r2SCAN predicts that a neutral C vacancy (2-fold site) in Ga4C [R-3m] (30-atom cell) has an electronic DOS in a window of about ±0.4 eV centered on the Fermi energy of 0.269 states/eV per atom.
PBEsol predicts that the (010) surface of FeB4 [Pnnm] (5.3 Å film) has an electronic DOS in a window of about ±0.2 eV centered on the Fermi energy of 0.434 states/eV per atom, a near-EF spin polarization of -30.02 % and a max. atomic spin moment ms of 0.531 Bohr magnetons.